1. AlAs in F-43m, screw-oriented perfect dislocation, 1/2⟨110⟩ dislocation, line along ⟨110⟩, most stable core structure found, dipole array with a core–core distance of 19 Å: r2SCAN (remark: not checked against measurements; a split core, whose energy depends on the cell; the lowest core is split in two, so its energy depends on the cell) dislocation core energy per unit line length, r0 = b, averaged over two dissimilar cores 0.426 eV/Å, average dislocation energy per unit length for two non-identical cores, core and elastic terms included 0.788 eV/Å